Calculated properties

Cr3Si [Pm-3n], randomly placed Si atoms on Cr sites, 6.2 per 100 lattice sites, or 8% of the Cr sites, begun with parallel moments, atoms at rest, averaged over directions, two spin channels in parallel / PBEsol + Kubo-Greenwood (remark: spin mixing could raise it) / ρ$_0$ 74.3 μΩ cm / concentration-normalised residual resistivity of the defects 12 μΩ cm per % of sites
orthorhombic zirconium silicide ZrSi$_2$ [Cmcm], random distribution of Zr on the Si sublattice, 11.8 per 100 lattice sites, or 18% of the Si sites, atoms at rest, averaged over directions / PBEsol + Kubo-Greenwood (remark: the lattice partly rebuilt itself on relaxing; a cell changed shape, which a film might not allow) / ρ$_0$ 197 μΩ cm / concentration-normalised residual resistivity of the defects 17 μΩ cm per % of sites
a-Ta$_{45}$Ti$_{30}$N$_{25}$, melt-quenched, atoms at rest / r2SCAN + Kubo-Greenwood on PBEsol geometries (remark: this method missed its lab check on glasses; a learned potential made the glass) / zero-temperature resistivity 194 μΩ cm
cubic Mo [Im$\bar{3}$m], random distribution of Ti on the Mo sublattice, 25.0 per 100 lattice sites, atoms at rest, averaged over directions / PBEsol + Kubo-Greenwood / ρ$_0$ 20.7 μΩ cm / concentration-normalised residual resistivity of the defects 0.83 μΩ cm per % of sites
cubic intermetallic NiAl [Pm$\bar{3}$m], random distribution of P on the Al sublattice, 6.1 per 100 lattice sites, or 12% of the Al sites, atoms at rest, averaged over directions / r2SCAN + Kubo-Greenwood on PBEsol geometries / ρ$_0$ 22.7 μΩ cm / concentration-normalised residual resistivity of the defects 3.7 μΩ cm per % of sites
amorphous Ru48Ta12N40, melt-quenched, atoms at rest / LDA + Kubo-Greenwood on PBEsol geometries (remark: the same calculation in r2SCAN missed its lab check on glasses; some light atoms bonded to each other; a learned potential made the glass) / zero-temperature resistivity 195 μΩ cm
hexagonal Ru [P6$_3$/mmc], random distribution of Ta on the Ru sublattice, 3.1 per 100 lattice sites, atoms at rest, averaged over directions / LDA + Kubo-Greenwood on PBEsol geometries / ρ$_0$ 8.3 μΩ cm / concentration-normalised residual resistivity of the defects 2.7 μΩ cm per % of sites
cubic intermetallic RhAl [Pm$\bar{3}$m], random distribution of Cl on the Rh sublattice, 11.8 per 100 lattice sites, or 24% of the Rh sites, atoms at rest, averaged over directions / LDA + Kubo-Greenwood on PBEsol geometries (remark: the lattice partly rebuilt itself on relaxing; a cell changed shape, which a film might not allow; not fully relaxed) / ρ$_0$ 266 μΩ cm / concentration-normalised residual resistivity of the defects 23 μΩ cm per % of sites
IrAl [Pm-3m], randomly placed Cl atoms on Ir sites, 11.8 per 100 lattice sites, or 24% of the Ir sites, atoms at rest, averaged over directions / LDA + Kubo-Greenwood on PBEsol geometries (remark: spin-orbit coupling, which is left out, would probably raise it; the lattice partly rebuilt itself on relaxing; a cell changed shape, which a film might not allow; not fully relaxed) / ρ$_0$ 267 μΩ cm / concentration-normalised residual resistivity of the defects 23 μΩ cm per % of sites
cubic Cu [Fm$\bar{3}$m], random distribution of Br on the Cu sublattice, 5.8 per 100 lattice sites, atoms at rest, averaged over directions / LDA + Kubo-Greenwood on PBEsol geometries / ρ$_0$ 50.3 μΩ cm / concentration-normalised residual resistivity of the defects 8.7 μΩ cm per % of sites
monoclinic intermetallic CuAl [C2/m], random distribution of N on the Cu sublattice, 6.0 per 100 lattice sites, or 12% of the Cu sites, atoms at rest, averaged over directions / PBEsol + Kubo-Greenwood (remark: the lattice partly rebuilt itself on relaxing) / ρ$_0$ 96.5 μΩ cm / concentration-normalised residual resistivity of the defects 16 μΩ cm per % of sites
cubic molybdenum silicide Mo$_3$Si [Pm$\bar{3}$n], random distribution of Cl on the Mo sublattice, 6.2 per 100 lattice sites, or 8% of the Mo sites, atoms at rest, averaged over directions / LDA + Kubo-Greenwood on PBEsol geometries (remark: many defects may have changed form on relaxing) / ρ$_0$ 86.2 μΩ cm / concentration-normalised residual resistivity of the defects 14 μΩ cm per % of sites
orthorhombic nickel silicide NiSi [Pnma], random distribution of Sn on the Si sublattice, 3.1 per 100 lattice sites, or 6% of the Si sites, atoms at rest, averaged over directions / r2SCAN + Kubo-Greenwood on PBEsol geometries (remark: the extrapolation to zero broadening is over 20% unsure) / ρ$_0$ 7.5 μΩ cm / concentration-normalised residual resistivity of the defects 2.4 μΩ cm per % of sites
a-Ti$_{48}$Al$_{12}$O$_{40}$, melt-quenched, atoms at rest / r2SCAN + Kubo-Greenwood on PBEsol geometries (remark: this method missed its lab check on glasses; the true value may be far higher, owing to localization; a learned potential made the glass) / zero-temperature resistivity 326 μΩ cm
amorphous Ti48Si12O40, melt-quenched, atoms at rest / r2SCAN + Kubo-Greenwood on PBEsol geometries (remark: this method missed its lab check on glasses; the true value may be far higher, owing to localization; a learned potential made the glass) / zero-temperature resistivity 334 μΩ cm
cubic W [Im$\bar{3}$m], random distribution of Pt on the W sublattice, 3.0 per 100 lattice sites, atoms at rest, averaged over directions / r2SCAN + Kubo-Greenwood on PBEsol geometries / ρ$_0$ 23.8 μΩ cm / concentration-normalised residual resistivity of the defects 7.9 μΩ cm per % of sites
a-Ta$_{36}$Ti$_{54}$N$_{10}$, melt-quenched, atoms at rest / r2SCAN + Kubo-Greenwood on PBEsol geometries (remark: this method missed its lab check on glasses; a learned potential made the glass) / zero-temperature resistivity 161 μΩ cm
orthorhombic titanium silicide TiSi$_2$ [Fddd], random distribution of Zr on the Ti sublattice, 11.9 per 100 lattice sites, or 36% of the Ti sites, atoms at rest, averaged over directions / LDA + Kubo-Greenwood on PBEsol geometries (remark: the extrapolation to zero broadening is over 20% unsure; may be somewhat high, as the method gives the perfect crystal a resistivity too) / ρ$_0$ 4.5 μΩ cm / concentration-normalised residual resistivity of the defects 0.38 μΩ cm per % of sites
a-Ta$_{72}$N$_{18}$O$_{10}$, melt-quenched, atoms at rest / r2SCAN + Kubo-Greenwood on PBEsol geometries (remark: this method missed its lab check on glasses; a learned potential made the glass) / zero-temperature resistivity 206 μΩ cm
a-Ta$_{72}$Si$_{18}$C$_{10}$, melt-quenched, atoms at rest / r2SCAN + Kubo-Greenwood on PBEsol geometries (remark: this method missed its lab check on glasses; a learned potential made the glass) / zero-temperature resistivity 181 μΩ cm
a-Ru$_{36}$Si$_{54}$N$_{10}$, melt-quenched, atoms at rest / r2SCAN + Kubo-Greenwood on PBEsol geometries (remark: this method missed its lab check on glasses; the true value may be far higher, owing to localization; glasses richer in Si come out far too low; quenched so fast that a real film may be bonded otherwise; a learned potential made the glass) / zero-temperature resistivity 762 μΩ cm
cubic Al [Fm$\bar{3}$m], random distribution of Sn on the Al sublattice, 12.0 per 100 lattice sites, atoms at rest, averaged over directions / LDA + Kubo-Greenwood on PBEsol geometries / ρ$_0$ 3.5 μΩ cm / concentration-normalised residual resistivity of the defects 0.29 μΩ cm per % of sites
CuAl2 [I4/mcm], randomly placed Si atoms on Al sites, 6.2 per 100 lattice sites, or 9% of the Al sites, atoms at rest, averaged over directions / LDA + Kubo-Greenwood on PBEsol geometries / ρ$_0$ 7.4 μΩ cm / concentration-normalised residual resistivity of the defects 1.2 μΩ cm per % of sites
amorphous Ni60Al15O25, melt-quenched, begun with parallel moments, atoms at rest, two spin channels in parallel / r2SCAN + Kubo-Greenwood on PBEsol geometries (remark: the same calculation in PBEsol missed its lab check on glasses; the cells have too few levels near the Fermi level for a sure extrapolation; spin mixing could raise it; its elements have begun to separate, so it may depend on the cell's size; this functional tends to overestimate metals' moments; a learned potential made the glass) / zero-temperature resistivity 201 μΩ cm